According to harmonic transition-state theory on RPBE//rev-vdW-DF2, scission of surface-bound Ti(HCl)NCl3 into surface-bound TiNCl3 and HCl on the N/Ti termination of TiN(100) (remark: freeing the products takes more than this barrier; only an estimate, as no saddle converged; a reactant or product has no intact minimum) has a log10 k_f(200 °C) in s⁻¹ of 12.5, a log10 k_f(300 °C) in s⁻¹ of 12.5 and a log10 k_f(400 °C) in s⁻¹ of 12.5.
At the GGA-PBEsol level, perovskite SrTiO3 with 3 Ba for Sr in 4 formula units (lowest arrangement found, (110) film at -2% biaxial strain, space group Pmm2, pseudocubic axes a ≤ b) (remark: the same calculation in PBEsol on the r2SCAN+rVV10 structure missed its lab check; for one orientation of the dopants) shows an electronic dielectric constant along a of 6.06, an ε^∞_bb of 6.06 and an electronic (ion-clamped) permittivity along c of 6.41.
At the HSE06 on r2SCAN geometries level, a Ga atom (bonded to 5 O; 3.14 Å from the defect) at an O vacancy holding two H (charge 0; as two H on metals; the missing O was bonded to 1 Ga and 2 Zn; nearest metals Zn at 1.5 Å, Zn at 2.7 Å, Zn at 2.8 Å, Zn at 3.5 Å and Ga at 3.5 Å) in a-InGaZnO4 (remark: such values missed their lab check; a learned potential made the glass; the structure isn't a minimum in HSE06; includes a lasting rearrangement of the glass) shows a ⁷¹Ga C_Q of -13.9 MHz.
At the ωB97M-V//r2SCAN+rVV10 level, AlMe3 adsorbed on Ge(100)-(2×1), with one OH and one H on each dimer, and every OH on the same side of the row (coverage 0.78 per nm², reacted: split into AlC2H7O (with OH from the surface, on O) and CH3 (on Ge), 1 Al-C bond opened) (remark: not checked against measurements; counts from the monomer, though the vapour can be largely dimers; other products may be lower) shows an energy of reactive adsorption from the gas phase, negative for exothermic adsorption of -2.81 eV.
At the GGA-PBEsol level, a single Ru adatom on Ag(1 ML, pseudomorphic)/Pt(111) (remark: the same calculation in r2SCAN+rVV10 missed its lab check on metal adatoms; the added element's arrangement is assumed) shows an adsorption energy referenced to the isolated gas-phase atom (negative if bound) of -3.231 eV.
At the GGA-PBEsol level, a single Cu adatom on Ru(1 ML, pseudomorphic)/Rh(111) (remark: the added element's arrangement is assumed) shows a nearest Ru neighbor distance in the transition-state geometry of the most favorable hop of 2.41 Å, a height h at the TS of the most favorable hop, above the top atom of the clean surface of 1.93 Å, a Bader charge at the saddle point for the most favorable hop of 0.10 e and an absolute Hirshfeld spin moment of the adatom at the saddle point of the easiest hop of 0.00 μ_B.
At the PBEsol on rescaled r2SCAN geometries level, C at a vacancy trap on the Cu sublattice of CuAl2 in I4/mcm (C coordinated by 5 Al, vacancy formation energy included, referenced to diamond and elemental Cu) (remark: not checked against measurements) shows a solution energy E_sol excluding zero-point energy of 2.14 eV.
According to transition-state theory on RPBE//r2SCAN+rVV10, the reaction O-H* + HfCl4 → O-HfCl3* + HCl (first ligand exchange) on hydroxylated α-Al2O3(0001), with 5.1 terminal OH and 5.1 bridging OH per nm² (1.37 nm² cell) (remark: r2SCAN+rVV10 missed its lab check on barriers; a higher saddle may lie on the way; other bonds change too) has a common logarithm of the rate coefficient in s⁻¹ for reaction from the adsorbed state at T = 100 °C of -17.6, a common logarithm of the rate coefficient in s⁻¹ for reaction from the adsorbed state at T = 200 °C of -11.3, a common logarithm of the rate coefficient in s⁻¹ for reaction from the adsorbed state at T = 300 °C of -7.2 and a common logarithm of the rate coefficient in s⁻¹ for reaction from the adsorbed state at T = 400 °C of -4.4.
According to DFT-LDA, cation-deficient wurtzite ZnO with 4.17% of cation sites vacant to compensate Hf on 4.17% of cation sites (fully relaxed Zn44Hf2O48 supercell, one special quasi-random structure) (remark: not checked against measurements) has a static relative permittivity ε_r normal to c at constant strain of 9.54 and a static dielectric constant along c at fixed strain of 11.19.
According to r2SCAN-D4//ωB97X-D3(BJ), the gas-phase dissociative electron attachment e⁻ + Nb(NtBu)Cl → Nb(NtBu)⁻ + Cl (remark: not checked against measurements) has a thermochemical onset at 0 K of 4.04 eV.
According to ωB97M-V/SMD//B3LYP-D4 with no outer waters, the aqueous conversion of [Cu(C3H6NO2)(H2O)4]⁺ (octahedral, doublet, ligand bound by 1 amine N and 1 carboxyl O) to [Cu(C3H6NO2)(H2O)3]⁺ (square pyramidal, doublet, ligand bound by 1 amine N and 1 carboxyl O) (balanced by liquid water; ligand, in any protonation state: L-alaninate) (remark: not checked against measurements) has a standard ΔG at 25 °C of 0.9 kJ mol⁻¹.
At the ωB97M-V//PBE0-D3(BJ) level, the gas-phase reaction AlMe2(OiPr) + H2O → AlMe2(OH) + iPrOH (remark: not checked against measurements; the saddle lies below the separated products; the reactants first form a complex; the barrier from the reactants' complex may be much higher) shows a ΔH‡ (298 K), one step, relative to separated reactants of -56.5 kJ mol⁻¹, a Gibbs free energy of activation at 298 K and 1 bar (one step, relative to separated reactants) of -7 kJ mol⁻¹, a Gibbs free energy of activation at 500 K and 1 bar (one step, relative to separated reactants) of 26 kJ mol⁻¹ and a Gibbs free energy of activation at 700 K and 1 bar (one step, relative to separated reactants) of 58 kJ mol⁻¹.
At the HSE06 hybrid DFT level, a substitutional tungsten impurity at the lead site in tetragonal PbTiO3 in P4mm (remark: this charge state isn't settled) shows a d_min(W–O), q = +4 of 1.95 Å, an off-center displacement of W (charge state +4) of 0.44 Å, a d_min(W–O), q = +3 of 2.04 Å, an off-center displacement of W (charge state +3) of 0.25 Å, a d_min(W–O), q = +2 of 1.97 Å and an off-center displacement of W (charge state +2) of 0.55 Å.
At the rev-vdW-DF2//r2SCAN+rVV10 level, SiMe3(NHSiMe3) adsorbed on amorphous SiO2 with 4.1 F per nm² (coverage 0.69 per nm², intact) (remark: not checked against measurements; one small patch, and a learned potential made the glass; the surface is metastable, as it has a lower form) shows an adsorption energy, defined as E(adsorbate/surface) − E(surface) − E(free adsorbate) of -0.61 eV.
According to r2SCAN+rVV10, a freestanding (-111)-oriented monoclinic HfO2 (P21/c) thin film with a thickness of 5 cation layers (O → NH substitution, 4 per 44 Å² on each side) (remark: not checked against measurements) has a surface energy σ (mean of both faces, relative to the crystal and free NH3 and H2O at 0 K) of 3.15 J m-2, a ΔE vs. bulk m-phase (P21/c) and free NH3 and H2O at 0 K of 857.8 meV per cation and a ΔE per O → NH substitution vs. the bare slab (NH3 in, H2O out, negative if favorable) of 1.122 eV.
At the r2SCAN+rVV10 level, a Si atom (in ISi; bonded to I, and to O and Ru of the surface) of reacted SiI4 (split into ISi (on O and Ru) and 3 × I (on Ru)) on Ru(0001) with one hcp-bound O atom per four top-layer Ru atoms (2×2 periodicity) (adsorbate coverage of 0.99 per nm²) (remark: other products may be lower) shows a Si–I bond length of 2.48 Å, a Si–O(surf) bond length of 1.60 Å, a Si–Ru(surf) bond length of 2.31 Å and a height above the topmost non-hydrogen atom of the adsorbate-free surface of 0.8 Å.
At the HSE06 ΔSCF on r2SCAN+rVV10 geometries level, a C atom (in C3H9Si; bonded to 3 H and Si; one of 3 alike) of the adsorbed product of the step O-H* + SiMe3(NMe2) → O-SiMe3* + HNMe2 on GaN(0001), with OH on three in four of the top Ga atoms and H2O on the rest (coverage 0.95 per nm²) (remark: its lab check passed, but had no case like this; the slab has an unscreened polarization field; the surface is metastable, as it has a lower form; the slab's own field lowers the top's lines by roughly 0.2 eV against the substrate's; the product may have lower forms) shows a C 1s BE (vs. E_vac of the adsorbate-free surface, one-point calibration to experiment) of 288.81 eV.
At the scalar-relativistic LDA level, the silicon–technetium neutral-atom pair in isolation (state: lowest found, energy reference: free atoms) (remark: not checked against measurements) shows a V(r = 0.5 Å) of 1133.5 eV, a V(r = 0.6 Å) of 642.3 eV, a V(r = 0.7 Å) of 392.0 eV, a V(r = 0.8 Å) of 247.3 eV, a V(r = 0.9 Å) of 156.0 eV and a V(r = 1 Å) of 96.75 eV.
At the rev-vdW-DF2 level, CH2CHCH/RuAl(100) (Al-terminated) shows an adsorbate net charge from Bader charge analysis of -1.62 e, a ΔWF on adsorption, 1.07 nm² per adsorbate of 0.27 eV and a highest harmonic vibrational frequency of the adsorbate of 2992 cm^-1.
According to r2SCAN meta-GGA, an O atom (bonded to 4 In at 2.14 to 2.20 Å) in amorphous oxide with a metal composition of In:Ga:Zn = 5:1:3 (no defects, quench #3) (remark: such values missed their lab check; a learned potential made the glass) has a C_Q (e²qQ/h) of ¹⁷O of 1.06 MHz and an EFG asymmetry parameter η of 0.52.
At the r2SCAN on HSE06 geometries level, the germanium–iron complex (Ge_Si–Fe_i) in Si (charge +1, spin 3/2, about Cs symmetry, nucleus: Si with 4 Si at 2.36 to 2.43 Å and 1 Fe at 2.68 Å, 2.68 Å from the atom with the most spin) (remark: the isotropic part lacks core polarization) shows an isotropic HFCC of ²⁹Si of -6.31 MHz and a ²⁹Si anisotropic HFCC A_aniso (A∥ = A_iso + 2A_aniso) of -1.57 MHz.
According to r2SCAN with HSE06 band edges, a substitutional lanthanum impurity at the gallium site in monoclinic Ga2O3 (4i lattice site bonded to 6 O, mean bond length 2.00 Å, formation energies referenced to the elements in their standard phases) (remark: not converged with the cell's size; not checked against measurements) has a formation energy ΔE_f with the Fermi level at the center of the bandgap of -1.91 eV and a most stable charge state with the Fermi level at midgap of 0.00 e.
According to TASK on r2SCAN+rVV10 geometries, the short-circuited Mo(110)/Pca2_1-Hf0.5Zr0.5O2(001)/Mo(110) heterostructure (8 cation planes thick, ordered alloy, bcc Mo strained to fit the film, abrupt single-domain model, polarization counted from cubic fluorite, with 1/2 N added for each outermost cation at its top interface, at the bottom electrode) (remark: the same calculation in r2SCAN+rVV10 missed its lab check; includes any change in the interface's bonding) has a switching-induced shift of the electron injection barrier (P away from minus toward the electrode) of 0.14 eV.
At the ωB97X-D3(BJ) level, gaseous SiH(NiPr2)⁺ (doublet, cation of: (diisopropylamido)hydridosilicon) shows a r(Si-H) (center to ligand) of 1.493 Å, a silicon–nitrogen distance of 1.641 Å and a H–Si–N angle of 118 deg.